Simulation summary

At the r2SCAN level, the (10-12) surface of LaCu5Sn (P63/mmc) shows an electron work function of 4.07 eV. At the r2SCAN level, the (100) surface of Fe3Ga4Si (P-1) shows an electron work function of 4.43 eV. According to r2SCAN, the (102) facet of Rh<sub>2</sub>CdGe (P4/mmm, #123) has an electron work function of 4.79 eV. At the r2SCAN level, the (20-1) facet of Zr<sub>2</sub>CoGe<sub>2</sub> (C2/m, #12) shows an electron work function of 3.37 eV. According to r2SCAN+rVV10, the (112) facet of Ba<sub>3</sub>BiAs<sub>4</sub> (Immm, #71) has an electron work function of 3.40 eV. At the r2SCAN+rVV10 level, the (101) facet of Hf<sub>3</sub>Cu<sub>2</sub> (P4<sub>2</sub>/mnm, #136) shows an electron work function of 4.09 eV. At the r2SCAN level, the (013) facet of Pt<sub>2</sub>Al (Pnma, #62) shows an electron work function of 5.14 eV. According to r2SCAN, the (01-15) surface of Pr2Ir3Al (R-3m) has an electron work function of 3.25 eV. According to r2SCAN, the (11-23) facet of Sm<sub>2</sub>Rh<sub>3</sub>Ge (R-3m, #166) has an electron work function of 3.61 eV. At the r2SCAN level, the (102) surface of Tb2CuAl (P4/mmm) shows an electron work function of 3.41 eV. According to r2SCAN+rVV10, the (111) surface of L12 Pt3Cu (Pm-3m) has an electron work function of 5.51 eV. At the r2SCAN level, the (211) surface of Zr2RuOs (Fm-3m) shows an electron work function of 3.38 eV.